Formula; Case; Functional; Remark; Magnitude of the change on doping in the vacuum-level step [eV]
a free-standing (101) film of 6 cation layers cut from tetragonal (P42/nmc) ZrO2; indexed on a 3.6 × 3.6 × 5.2 Å cell, with 2 H2O taken up on each face, doped with 2 Y for Zr and 1 O vacancy per 45 Å² cell, dopants in the middle layers; PBEsol on r2SCAN+rVV10 geometries; "not checked against measurements; sensitive to the arrangement of H"; 0.33